DFT results

CuNbO<sub>3</sub> (space group P2<sub>1</sub>/c, no. 14) by HSE06 hybrid DFT → electronic permittivity 6.61, refractive index 2.57, birefringence 0.163, reflectance below the gap 0.194, electronic polarisability 8.60 Å³ per formula unit
K2MoO2S2 (space group C2/c) by HSE06 hybrid DFT → electronic permittivity 3.41, refractive index 1.85, birefringence 0.320, reflectance below the gap 0.088, electronic polarisability 16.7 Å³ per formula unit
YCuSe<sub>2</sub> (space group C2/m, no. 12) by HSE06 hybrid DFT → electronic permittivity 7.31, refractive index 2.70, birefringence 0.078, reflectance below the gap 0.212, electronic polarisability 15.0 Å³ per formula unit
Ba<sub>3</sub>ScRhO<sub>6</sub> (space group R-3c, no. 167) by HSE06 hybrid DFT → electronic permittivity 4.45, refractive index 2.11, birefringence 0.144, reflectance below the gap 0.127, electronic polarisability 21.6 Å³ per formula unit
MgZn<sub>2</sub>As<sub>2</sub> (space group P-3m1, no. 164) by r2SCAN meta-GGA → electronic permittivity 12.5, ionic permittivity 16.2, refractive index 3.54, birefringence 0.037, reflectance below the gap 0.313, electronic polarisability 18.0 Å³ per formula unit
Sr3CaCu2O6 (space group Cm) by HSE06 hybrid DFT → electronic permittivity 4.19, refractive index 2.05, birefringence 0.327, reflectance below the gap 0.118, electronic polarisability 20.6 Å³ per formula unit
chalcopyrite BeGeAs<sub>2</sub> by r2SCAN meta-GGA → electronic permittivity 11.2, ionic permittivity 1.06, refractive index 3.34, birefringence 0.016, reflectance below the gap 0.291, electronic polarisability 14.6 Å³ per formula unit
Ba<sub>4</sub>Nb<sub>2</sub>WO<sub>12</sub> (space group R3m, no. 160) by HSE06 hybrid DFT → electronic permittivity 4.35, refractive index 2.09, birefringence 0.119, reflectance below the gap 0.124, electronic polarisability 34.3 Å³ per formula unit
HfSiO<sub>4</sub> (space group I4<sub>1</sub>/amd, no. 141) by HSE06 hybrid DFT → electronic permittivity 3.54, refractive index 1.88, birefringence 0.053, reflectance below the gap 0.094, electronic polarisability 7.08 Å³ per formula unit; vs experiment: HfSiO4 (phase not stated): electronic permittivity 3.8
Sr<sub>6</sub>YRh(BO<sub>3</sub>)<sub>6</sub> (space group R-3, no. 148) by HSE06 hybrid DFT → electronic permittivity 3.16, refractive index 1.78, birefringence 0.040, reflectance below the gap 0.079, electronic polarisability 39.4 Å³ per formula unit
MgCd<sub>3</sub>O<sub>4</sub> (space group P-43m, no. 215) by r2SCAN meta-GGA → electronic permittivity 4.85, ionic permittivity 4.56, refractive index 2.20, birefringence 0.000, reflectance below the gap 0.141, electronic polarisability 16.2 Å³ per formula unit
wollastonite (CaSiO3) (space group P-1) by r2SCAN meta-GGA → electronic permittivity 2.71, ionic permittivity 4.30, refractive index 1.65, birefringence 0.015, reflectance below the gap 0.059, electronic polarisability 5.73 Å³ per formula unit; vs experiment: refractive index 1.632 (wollastonite, at 589 nm, single listed value), size of the birefringence 0.014 (wollastonite, single crystal, at 589 nm)